Computed values

We ran transition-state theory on r²SCAN+rVV10 on the etch step (*O)3SiH + HF(g) → (*O)3SiF + H2(g) (HF replacing H) on α-cristobalite SiO2(101) with 4.9 single silanols per nm² (1.63 nm² cell) (remark: this method missed its lab check on barriers) and found that its log10 of the elementary-step rate per free surface site in s⁻¹ from the gas at p = 1 Torr and T = 250 °C is -6.9, its log10 of the elementary-step rate per free surface site in s⁻¹ from the gas at p = 1 Torr and T = 600 °C is -2.9, its log₁₀ of the surface reaction rate constant k (s⁻¹) from the adsorbed state at 25 °C is -15.2, its log₁₀ of the surface reaction rate constant k (s⁻¹) from the adsorbed state at 250 °C is -3.3 and its log₁₀ of the surface reaction rate constant k (s⁻¹) from the adsorbed state at 600 °C is 3.1. When the etch step (*Si)SiH2F + H2O(g) → *SiH + SiH2F(OH)(g) (H2O breaking the last Si-Si back bond) on Si(111), with one H on each top Si atom (1.15 nm² cell) is calculated with transition-state theory on rev-vdW-DF2//r²SCAN+rVV10 (remark: r2SCAN+rVV10 missed its lab check on barriers), the log10 of the elementary-step rate per free surface site in s⁻¹ from the gas at p = 1 Torr and T = 25 °C is -13.7, the log10 of the elementary-step rate per free surface site in s⁻¹ from the gas at p = 1 Torr and T = 250 °C is -6.9, the log10 of the elementary-step rate per free surface site in s⁻¹ from the gas at p = 1 Torr and T = 600 °C is -3.2, the log₁₀ of the surface reaction rate constant k (s⁻¹) from the adsorbed state at 25 °C is -7.1 and the log₁₀ of the surface reaction rate constant k (s⁻¹) from the adsorbed state at 250 °C is 0.5.